Computed values

When LaY2ScSe4 (P2/m) is calculated with DFT (r2SCAN), the plasma frequency ω_p is 5.24 eV, the rms band velocity at the Fermi level is 6.57 ×10⁵ m/s, the resistivity–mean free path product (ρλ) is 12.6 ×10⁻¹⁶ Ω m², the minimum plasma frequency is 5.17 eV, the maximum plasma frequency is 5.37 eV and the ρλ along the most favorable axis is 12.0 ×10⁻¹⁶ Ω m².

When trigonal GdFePoO₆ (P-31c, No. 163) is calculated with r2SCAN+U, the magnetic moment per atom is 1.33 μ_B/atom.

We ran DFT (r2SCAN) on tetragonal MgAu₃ (I4/mmm, No. 139) and found that its average interband ε₂ between 800 and 2500 nm is 51.

When hexagonal Th₃Ni₅ (P-62m, No. 189) is calculated with DFT (r2SCAN), the ρλ figure of merit along the worst transport axis is 22.4 ×10⁻¹⁶ Ω m².

We ran DFT (r2SCAN) on tetragonal Sr₂Pt₄AuIn₃ (P-4m2, No. 115) and found that its atomic volume is 22.4 Å3/atom.

We ran DFT (r2SCAN) on beta-YAl₃ and found that its abs. cross section per particle volume (small sphere in water, 400–700 nm) is 10 μm²/μm³ and its abs. cross section per particle volume (small sphere in water, 700–1350 nm) is 4.1 μm²/μm³.

We ran DFT (r2SCAN) on tetragonal Pd₅Pt₄Si₄ (I4/m, No. 87) (remark: metallic, and in good metals electrons carry most of the heat) and found that its Pugh's ductility index (B/G) is 3.81, its longitudinal wave speed c_L is 4.58 km s⁻¹, its S-wave velocity V_S is 2.02 km s⁻¹, its average acoustic velocity is 2.28 km s⁻¹, its Debye temp. is 279 K and its glass limit of κ_lat is 0.81 W/(m K).

We ran DFT (r2SCAN) on tetragonal VZn₃ (P4/mmm, No. 123) and found that its average Bader volume per V atom is 11.7 Å3 and its average Bader volume per Zn atom is 14.6 Å3.

When rhombohedral Ca₂SeAt₂ (R-3m, No. 166) is calculated with r2SCAN+rVV10, the EFG V_zz (Ca) is 0.015 ×10²¹ V/m², the calcium electric field gradient (EFG) asymmetry parameter is 0.00, the size of the Ca NMR quadrupolar coupling C_Q is 0.015 MHz, the highest ν_NQR(Ca) is 0.003 MHz, the EFG V_zz (Se) is -3.18 ×10²¹ V/m² and the selenium electric field gradient (EFG) asymmetry parameter is 0.00.

When LiLa2Ir4Ge3 (P-4m2) is calculated with DFT (r2SCAN), the partial DOS of La 5d states at E_F per eV and La atom is 0.57, the partial DOS of La 4f states at E_F per eV and La atom is 0.079, the partial DOS of Ir 5d states at E_F per eV and Ir atom is 0.41, the partial DOS of Ge 4s states at E_F per eV and Ge atom is 0.049 and the partial DOS of Ge 4p states at E_F per eV and Ge atom is 0.38.

When rhombohedral Fe₂(CO₃)₃ (R3, No. 146) is calculated with r2SCAN+U, the stiffness matrix element C11 is 93.9 GPa, the stiffness matrix element C12 is 36.2 GPa, the stiffness matrix element C13 is 39.6 GPa, the stiffness matrix element C33 is 107 GPa, the stiffness matrix element C44 is 31.7 GPa and the stiffness matrix element C14 is -8.4 GPa.

We ran DFT (r2SCAN) on trigonal ZnHfN₂ (P3m1, No. 156) and found that its hole effective mass in the ab plane is 0.44 m_e and its hole effective mass along [001] is 1.6 m_e.